DFT results

Within r²SCAN+rVV10, tetragonal ReIn2H5 in I4mm, tetragonal is found to have an average net Bader charge per Re atom of 0.25 e, an average net Bader charge per In atom of 0.64 e and an average net Bader charge per H atom of -0.30 e.

Within r2SCAN, orthorhombic CuNiS2 in Cmc21, orthorhombic is found to have an average net Bader charge per Cu atom of 0.54 e, an average net Bader charge per Ni atom of 0.70 e and an average net Bader charge per S atom of -0.62 e.

Within r²SCAN+rVV10, triclinic C14H18N2O in P-1, triclinic is found to have an average net Bader charge per C atom of 0.15 e, an average net Bader charge per H atom of 0.05 e, an average net Bader charge per O atom of -1.24 e and an average net Bader charge per N atom of -0.84 e.

Within r²SCAN+U+rVV10, monoclinic RbSrTiBr6 in Cc, monoclinic is found to have an average net Bader charge per Rb atom of 0.86 e, an average net Bader charge per Sr atom of 1.62 e, an average net Bader charge per Ti atom of 1.81 e and an average net Bader charge per Br atom of -0.71 e.

Within r2SCAN, SrMgGe2O6 in C2/c is found to have an average net Bader charge per Sr atom of 1.66 e, an average net Bader charge per Mg atom of 1.77 e, an average net Bader charge per Ge atom of 2.45 e and an average net Bader charge per O atom of -1.39 e.

orthorhombic Sc3Rh in Pnma, orthorhombic was studied in r2SCAN, where its average net Bader charge per Sc atom equals 1.06 e and its average net Bader charge per Rh atom equals -3.18 e.

hexagonal BaMgGe in P63/mmc, hexagonal was studied in r2SCAN, where its average net Bader charge per Ba atom equals 1.22 e, its average net Bader charge per Mg atom equals 1.34 e and its average net Bader charge per Ge atom equals -2.56 e.

Within r2SCAN, tetragonal Ti5FeSb2 in I4/mcm, tetragonal is found to have an average net Bader charge per Ti atom of 1.02 e, an average net Bader charge per Fe atom of -1.63 e and an average net Bader charge per Sb atom of -1.73 e.

Within r2SCAN, monoclinic Li2CrUSe4 in P2/m, monoclinic is found to have an average net Bader charge per Li atom of 0.90 e, an average net Bader charge per Cr atom of 1.19 e, an average net Bader charge per U atom of 1.90 e and an average net Bader charge per Se atom of -1.22 e.

orthorhombic Fe3Zn10 in Fmm2, orthorhombic was studied in r2SCAN, where its average net Bader charge per Fe atom equals 0.02 e and its average net Bader charge per Zn atom equals -0.01 e.

monoclinic Sr3ZnGe3 in C2/m, monoclinic was studied in r2SCAN, where its average net Bader charge per Sr atom equals 1.32 e, its average net Bader charge per Zn atom equals -0.14 e and its average net Bader charge per Ge atom equals -1.27 e.

Within r²SCAN+rVV10, hexagonal CaPb2P2 in P63/mmc, hexagonal is found to have an average net Bader charge per Ca atom of 1.44 e, an average net Bader charge per Pb atom of 0.56 e and an average net Bader charge per P atom of -1.28 e.

Within r²SCAN+rVV10, orthorhombic Ba11InAs9 in Iba2, orthorhombic is found to have an average net Bader charge per Ba atom of 1.27 e, an average net Bader charge per In atom of 0.44 e and an average net Bader charge per As atom of -1.60 e.

Pt2Ag6Au in C2/m was studied in r2SCAN, where its average net Bader charge per Pt atom equals -0.41 e, its average net Bader charge per Ag atom equals 0.16 e and its average net Bader charge per Au atom equals -0.17 e.

Within r²SCAN+U+rVV10, tetragonal Rb2KCu2Cl7 in I4/mmm, tetragonal is found to have an average net Bader charge per Rb atom of 0.87 e, an average net Bader charge per K atom of 0.88 e, an average net Bader charge per Cu atom of 0.96 e and an average net Bader charge per Cl atom of -0.65 e.

monoclinic VMnPd3 in C2/c, monoclinic was studied in r2SCAN, where its average net Bader charge per V atom equals 1.10 e, its average net Bader charge per Mn atom equals 0.75 e and its average net Bader charge per Pd atom equals -0.62 e.

hexagonal Co2TiSn in P63/mmc, hexagonal was studied in r2SCAN, where its average net Bader charge per Co atom equals -0.63 e, its average net Bader charge per Ti atom equals 1.34 e and its average net Bader charge per Sn atom equals -0.07 e.

tetragonal BaRhPdAs2 in I-4m2, tetragonal was studied in r2SCAN, where its average net Bader charge per Ba atom equals 1.34 e, its average net Bader charge per Rh atom equals -0.27 e, its average net Bader charge per Pd atom equals -0.26 e and its average net Bader charge per As atom equals -0.40 e.

hexagonal Sc3Mg3Pd2 in P-62m, hexagonal was studied in r2SCAN, where its average net Bader charge per Sc atom equals 1.38 e, its average net Bader charge per Mg atom equals 0.65 e and its average net Bader charge per Pd atom equals -3.05 e.

MnTa3(PO4)6 in P1 was studied in r²SCAN+U, where its average net Bader charge per Mn atom equals 2.04 e, its average net Bader charge per Ta atom equals 3.18 e, its average net Bader charge per P atom equals 3.92 e and its average net Bader charge per O atom equals -1.46 e.

Within r2SCAN, tetragonal PrScSi in I4/mmm, tetragonal is found to have an average net Bader charge per Pr atom of 1.24 e, an average net Bader charge per Sc atom of 1.08 e and an average net Bader charge per Si atom of -2.25 e.

cubic Sc2Rh6P in Fm-3m, cubic was studied in r2SCAN, where its average net Bader charge per Sc atom equals 1.67 e, its average net Bader charge per Rh atom equals -0.59 e and its average net Bader charge per P atom equals 0.21 e.

monoclinic BaPt2GeSb in P21/m, monoclinic was studied in r2SCAN, where its average net Bader charge per Ba atom equals 1.30 e, its average net Bader charge per Pt atom equals -0.95 e, its average net Bader charge per Ge atom equals 0.27 e and its average net Bader charge per Sb atom equals 0.33 e.

tetragonal DyNi4As2 in P42/mnm, tetragonal was studied in r2SCAN, where its average net Bader charge per Dy atom equals 1.62 e, its average net Bader charge per Ni atom equals -0.05 e and its average net Bader charge per As atom equals -0.71 e.